At the PET-MAD-S 1.6 (machine-learned potential) level, Cu₂ZnPbO₄ [C2/m] shows a lowest optical phonon at the zone centre (negative if imaginary) of 74.30 cm⁻¹.
According to DFT-r2SCAN, Sc₃GaO [Pm-3m] (fixed Sc₃AlO cell) has a lowest optical phonon at the zone centre (negative if imaginary) of 136.1 cm⁻¹.
According to DFT-r2SCAN, Rb2GaScO4 [P2/m] (on the lattice of K2GaScO4) has a lowest optical phonon at the zone centre (negative if imaginary) of 107.0 cm⁻¹, a mean electronic relative permittivity of 3.809 and a long-wavelength refractive index (mean over directions) of 1.952.
According to PET-OMAD-S (machine-learned potential), In2AuAg [Fm-3m] has a lowest optical phonon at the zone centre (negative if imaginary) of 54.79 cm⁻¹.
At the DFT-HSE06 level, Sc3GaAlN5 [I4mm] (on the lattice of Sc3InAlN5) shows a lowest optical phonon at the zone centre (negative if imaginary) of -133.1 cm⁻¹.
At the DFT-HSE06 level, powellite (calcium molybdate) (-1.5% uniaxial strain parallel to [110]) shows a lowest optical phonon at the zone centre (negative if imaginary) of 112.2 cm⁻¹.
At the r2SCAN+D3(BJ) level, BiPS₂I₂ [Pm] shows a lowest optical phonon at the zone centre (negative if imaginary) of -246.1 cm⁻¹.
According to DFT-r2SCAN, Ba₂ScO₃ [Immm] (uniaxial [001] strain of +1.5%, laterally clamped) has a lowest optical phonon at the zone centre (negative if imaginary) of 80.66 cm⁻¹.
At the DFT-r2SCAN level, MgCaTe₂ [P4/mmm] shows a lowest optical phonon at the zone centre (negative if imaginary) of 48.74 cm⁻¹.
At the SevenNet-0 (machine-learned potential) level, CsPdCl₃ [C2/m] (remark: doubtful: it relaxed to a cell whose proportions differ from the given one's by over 8%) shows a lowest optical phonon at the zone centre (negative if imaginary) of 16.50 cm⁻¹.
According to DFT-r2SCAN, ordered Cd₀.₄Zn₀.₆S₀.₆Se₀.₄ [R3m] has a lowest optical phonon at the zone centre (negative if imaginary) of 28.97 cm⁻¹.
According to DFT-HSE06, LiSr2LaSe4 [P2/m] has a lowest optical phonon at the zone centre (negative if imaginary) of -67.28 cm⁻¹.
At the DFT-HSE06 level, GeSiCSn [Cc] (at 2.5 GPa) shows a lowest optical phonon at the zone centre (negative if imaginary) of 101.4 cm⁻¹.
At the DFT-r2SCAN level, Mg₃La₃AlGa₂Si₃ [C2] shows a lowest optical phonon at the zone centre (negative if imaginary) of 77.16 cm⁻¹.
At the GFN1-xTB (tight binding) level, B₂PAs [Pmc2₁] (under biaxial strain of +2.4% in the (001) plane, other dimensions fixed) shows a lowest optical phonon at the zone centre (negative if imaginary) of 129.8 cm⁻¹.
At the PET-MAD-S 1.6 (machine-learned potential) level, Fr₂CsBiH₂F₄ [I4/mmm] shows a lowest optical phonon at the zone centre (negative if imaginary) of -75.87 cm⁻¹.